Simulation summary

We ran r²SCAN on CsRbZn8Sb2Te6O32 (P2) and found that its enthalpy of formation is -1.39 eV per atom.
When Al3SbTe3 (No. 31) is calculated with r2SCAN+rVV10, the enthalpy of formation is -0.41 eV per atom.